Simulation summary

| Formula | Symmetry | Method | Result |
|---|---|---|---|
| monoclinic LaNbF7 | P2_1/c, #14 | r²SCAN+rVV10 | magnetic moment 0.1 μ_B/atom |
| monoclinic Fe2TeI3 | Cm, #8 | r²SCAN+U+rVV10 | volume per atom 33 Å^3/atom |
| cubic Hf2VN4 | Fd-3m, #227 | DFT-r2SCAN | calculated density 9.17 g/cc; energy above the convex hull of competing phases 222 meV atom⁻¹; cohesion energy 6.64 eV atom⁻¹; electronic density of states at the Fermi level N(EF) 0.34 per eV per atom |
| cubic MnFe7 | Im-3m, #229 | DFT-r2SCAN | maximum magnetic moment on an individual atom 3.40 μB; μ_0M_s 2.67 T; abs((N_↑ − N_↓)/(N_↑ + N_↓)) at EF 57 %; min(E_non-FM) − EFM 25 meV per magnetic atom |
| orthorhombic Rb2CrSe2 | Immm, #71 | r²SCAN+rVV10 | calculated density 4.21 g/cc; energy above the convex hull of competing phases -8 meV atom⁻¹; cohesion energy 3.27 eV atom⁻¹ |
| rhombohedral Na2B6Se3 | R-3c, #167 | DFT-r2SCAN | volume per atom 16 Å^3/atom |
| cubic PbSnTe2 | Fd-3m, #227 | r²SCAN+rVV10 | incompressibility 46 GPa |
| orthorhombic Cs3LiGe4(0 0 1) | Pnma, #62 | DFT-r2SCAN | valence band maximum below the vacuum level 1.8 eV |